Calculated properties

amorphous InGaZnO4 cooled from the melt at 270 K/ps, Zn atom (bonded to 4 O; 3.71 Å from the defect) at an O vacancy (charge 0; the missing O was bonded to 1 In and 2 Ga; nearest metals Ga at 1.7 Å, In at 2.0 Å, Ga at 2.1 Å, Ga at 3.0 Å and Zn at 3.3 Å) / LAK on r2SCAN geometries (remark: such values missed their lab check; a learned potential made the glass) / ⁶⁷Zn quadrupolar coupling constant C_Q -18.2 MHz
amorphous In-Ga-Zn oxide (In:Ga:Zn = 1:1:2), Ga atom (bonded to 4 O; 3.44 Å from the defect) at an O vacancy holding one H (charge -1; as H on metal; the missing O was bonded to 1 In and 2 Zn; nearest metals Zn at 1.6 Å, Zn at 1.9 Å, In at 2.0 Å, Zn at 3.0 Å and Zn at 3.1 Å) / HSE06 on r2SCAN geometries (remark: such values missed their lab check; a learned potential made the glass; it may ionize in a larger cell; metals trap two of the electrons, and in HSE06 such forms are almost never as stable as charge +1) / C_Q (e²qQ/h) of ⁷¹Ga 15.8 MHz
bare Rh(111), reaction C5H5* + H* → CpH (ligand's removal by adsorbed hydrogen; following CpH → C5H5* + H*), 0.99 nm² cell / r2SCAN+rVV10 (remark: r2SCAN+rVV10's magnetism here may be an artefact) / ZPVE correction to the activation barrier 0.00 eV / ZPE correction to the reaction energy, with separated products as the final state 0.11 eV
bare Mo(110) surface, surface Mo atom (bonded to H and 10 Mo, and to C and Al of the adsorbate; 0.1 Å above the adsorbate-free surface's top heavy atom) beside the adsorbed product of the step AlMe2* → AlMe* + Me* (earlier: AlMe3 monomer dissociates at its bond to Me), surface concentration Γ = 0.89 nm⁻² / r2SCAN ΔSCF on r2SCAN+rVV10 geometries (remark: its lab check passed, but had no case like this; the product may have lower forms) / Mo 3d5/2 binding energy (referenced to the Fermi level, calibrated to one measured line) 227.72 eV / ΔBE(Mo 3d5/2) vs. the substrate peak -0.17 eV / initial-state term of ΔE_B(Mo 3d5/2) relative to the substrate line -0.08 eV / Mo 3d5/2 final-state shift vs. the substrate line -0.09 eV
clean (001) surface of C54-TiSi2, reaction Ru(tmm)(CO)3 → Ru(tmm)(CO)2* + CO* (Ru(tmm)(CO)3 = tricarbonyl(trimethylenemethane)ruthenium) at a full inhibitor layer of trimethoxy(propyl)silane (bound by Si(nPr)(OMe)3 → SiC5H13O2* + CH3O*; 1.3 per nm²), at a gas pressure of 10 Pa, in a 1.57 nm² simulation cell / transition-state theory on optB88-vdW//r2SCAN+rVV10 (remark: not checked against measurements; from a constrained structure, not a true saddle; the inhibitors move aside, over an unknown barrier; the slab has a lower form; the top may be a constrained point on the way into the layer; with estimated vibrations) / Arrhenius activation energy of the reaction from the adsorbed state at 250 °C 0.39 eV / log10 of the forward rate constant from the adsorbed state (s⁻¹) at 250 °C 9.7 / log10(k_rev/s⁻¹) at 250 °C 6.5 / log10(r_fwd / s⁻¹) per site at 250 °C, reverse reaction neglected 2.7
monoclinic HfO2 (P21/c), Cr on Hf's site, charge +2, spin 1, about C1 symmetry, nucleus: Cr with 6 O at 1.65 to 2.18 Å, part of the defect and with the most spin / DD-PBE0 on HSE06 geometries (remark: transition-metal guests' couplings missed their lab check; a lower, rearranged state exists; the orbital term is left out, and may be large) / A_iso(⁵³Cr) 15.0 MHz / b(⁵³Cr) (hyperfine convention A∥ = a_iso + 2b) 13.4 MHz
4H-SiC (P63mc) with B on 1.56% of the Si sites (7.6×10²⁰ cm⁻³), periodic array of neutral dopants, site beside 4 C (hexagonal), at the undoped r2SCAN lattice, site symmetry 3m, no spin-orbit coupling / TASK on r2SCAN geometries (remark: not checked against measurements; another form is close in energy, and other methods may prefer it) / free-hole count per dopant 1
the gas-phase dissociative ionization e⁻ + C2H5Br → C2H5⁺ + Br + 2 e⁻, parent molecule: bromoethane / PBE0-D3(BJ)//ωB97X-D3(BJ) / thermochemical reaction threshold ΔE(0 K) 11.09 eV
a-GaZnO (Ga:Zn = 1:2), Zn atom (bonded to 4 O; 3.08 Å from the defect) at an O vacancy (charge +2; the missing O was bonded to 1 Ga and 3 Zn; nearest metals Ga at 2.1 Å, Zn at 2.2 Å, Zn at 2.4 Å, Zn at 3.1 Å and Zn at 3.1 Å) / DFT-r2SCAN (remark: such values missed their lab check; a learned potential made the glass) / ⁶⁷Zn quadrupolar coupling constant C_Q -24.3 MHz / asymmetry η_Q of the quadrupole coupling tensor 0.67
two-atom system of uncharged Ca and Ti in free space, spin-polarized (unrestricted), lowest state found / scalar-relativistic r2SCAN / ⟨S²⟩ value at R = 1.1 Å 6.01 / ⟨S²⟩ value at R = 1.2 Å 6.01 / ⟨S²⟩ value at R = 1.3 Å 6.01 / ⟨S²⟩ value at R = 1.4 Å 6.01 / ⟨S²⟩ value at R = 1.5 Å 6.02 / ⟨S²⟩ value at R = 1.6 Å 6.04
alpha-Al2O3 (R-3c), As on Al's site, charge +1, spin 1/2, about C3 symmetry, nucleus: Al with 6 O at 1.83 to 1.98 Å, 3.53 Å from the atom with the most spin, mean of 3 alike / DD-PBE0 on HSE06 geometries (remark: this charge is never the stable one; the isotropic part lacks core polarization) / isotropic ²⁷Al HFCC 0.98 MHz / axial part b of the aluminum-27 hyperfine interaction (A∥ = A_iso + 2b) 0.77 MHz
H loss from cyclo[CH2CH2CH2CHCH]* to the surface, giving cyclo[CH2CH2CHCHCH]* + H*, on Ir(211) / harmonic transition-state theory on r2SCAN+rVV10//rev-vdW-DF2 (remark: the same calculation in rev-vdW-DF2 missed its lab check on barriers) / log10 k_f(200 °C) in s⁻¹ 11.5 / log10 k_f(300 °C) in s⁻¹ 11.8 / log10 k_f(400 °C) in s⁻¹ 12.1 / log₁₀(k_−1/s⁻¹), reverse step, per site with θ = 1 for each reacting adsorbate, T = 300 °C 4.1 / log10 of the reactive sticking probability at 300 °C 0.0
TaCr2 (Fd-3m, No. 227), r²SCAN geometry / LAK + Boltzmann transport with a constant relaxation time (remark: the same calculation in r2SCAN missed its lab check on Hall coefficients for a constant mean free path) / ordinary R_H at 295 K (low-field limit, negative if electron-like) 2.43 ×10⁻¹⁰ m³/C
Al(CH3)I* → AlI* + CH3* on Al-terminated Al3Ta(110) / harmonic transition-state theory on optB88-vdW//rev-vdW-DF2 (remark: the same calculation in rev-vdW-DF2 missed its lab check on barriers; the saddle has no imaginary mode on a rigid slab; the surface itself rearranges) / log10 k_f(200 °C) in s⁻¹ 3.6 / log10 k_f(300 °C) in s⁻¹ 5.0 / log10 k_f(400 °C) in s⁻¹ 6.1
an isolated pair of neutral Xe and Bi atoms, lowest electronic state found, the interaction energy over the bare nuclei's repulsion / scalar-relativistic r2SCAN (remark: not checked against measurements) / ratio of the interatomic potential to the unscreened nuclear Coulomb repulsion at 0.9 Å 0.00877 / ratio of the interatomic potential to the unscreened nuclear Coulomb repulsion at 1 Å 0.00627 / ratio of the interatomic potential to the unscreened nuclear Coulomb repulsion at 1.1 Å 0.00452
(-111)-oriented β-ZrF4 surface, reaction Zr* + 4 F* + CH3OH(g) → Zr vacancy + ZrF3(OCH3)(g) + HF(g) at a top Zr atom (originally bonded to 6 F), 1.80 nm² surface cell / r2SCAN+rVV10 (remark: this method missed its lab check on which materials etch) / overall reaction energy per atom removed 3.12 eV
Al(CH3CH(CH2)CH3)F2 adsorbed on Al/Co-terminated CoAl(110) / optB88-vdW//rev-vdW-DF2 (remark: the same calculation in rev-vdW-DF2 missed its lab check on binding energies) / harmonic ΔG_ads at 200 °C, 10 Pa -0.62 eV / harmonic ΔG_ads at 300 °C, 10 Pa -0.33 eV / harmonic ΔG_ads at 400 °C, 10 Pa -0.04 eV
gas-phase reaction IrCl(PF3)2 → IrCl(PF3) + PF3 / PBE0-D3(BJ) (remark: not checked against measurements; spin-orbit coupling is treated only roughly) / bond dissociation energy at 298 K (as an enthalpy) 262.7 kJ/mol / ΔS of reaction at T = 298 K and p = 1 bar 195 J/(mol K)
the gas-phase protolysis TaF5 + N2H4 → Ta(NH2NH)F4 + HF / ωB97X-D3(BJ) / new Ta–N bond length in the first product 1.98 angstrom / BO_Mayer(Ta–N) of the new bond in product 1 1.48 / q_Ta (Hirshfeld, product 1) 0.88 e / r(H–F) for the bond formed in the second product 0.93 angstrom / Mayer bond order of the new H-F bond in the second product 0.97
amorphous SiO2 with 4.1 Si-CH3 per nm², surface Si atom (bonded to 3 O, and to F of the adsorbate; 1.5 Å below the adsorbate-free surface's top heavy atom) beside reacted atomic F (bonded to the surface, from which CH3 came loose), coverage 0.69 per nm² / HSE06 ΔSCF on r2SCAN+rVV10 geometries (remark: its lab check passed, but had no case like this; one small patch, and a learned potential made the glass; other products may be lower) / binding energy E_b of the silicon 2p3/2 level with respect to the vacuum level of the surface without adsorbates (calibrated to one measured line) 108.55 eV / ΔBE(Si 2p3/2) vs. the substrate peak 0.45 eV
one Au atom on a free-standing InSe monolayer missing one Se atom from its upper face, initial adsorption site, atom arriving from below / r2SCAN+rVV10 / Bader charge of Au -0.07 e / Hirshfeld atomic spin moment, Au 0.45 μ_B / total magnetisation 1 μ_B / shortest Au–Se distance d_min 2.75 angstrom
non-polar orthorhombic (Pbcn) HfO2 with N on 3.12% of the anion sites and compensating vacancies on 1.56% of the O sites, stress-free, Hf32O61N2 cell / r2SCAN+rVV10 / average Bader charge of Hf 2.72 e / average Bader charge of O -1.37 e / average Bader charge of N -1.67 e
clean Si(001)-2×1, strained by +3.0% in its plane, with its top layer of Bi, reaction 2 Bi (top layer) → Bi2(g) + a dimer vacancy (desorption of a group V dimer) at the two atoms of one dimer (bare Bi and bare Bi), 2.51 nm² surface cell / ωB97M-V//r2SCAN+rVV10 (remark: not checked against measurements; for the first to leave a perfect terrace) / ΔE_rxn (separated products) 5.72 eV
*SiH3N(C(CH3)(NCH3))(CH3) → *Me-amd + *SiH3 on CoSi(100) (Co/Si-term.), Me-amd: N,N'-dimethylacetamidinate / rev-vdW-DF2 (remark: not checked against measurements) / reaction energy with each species adsorbed separately -0.35 eV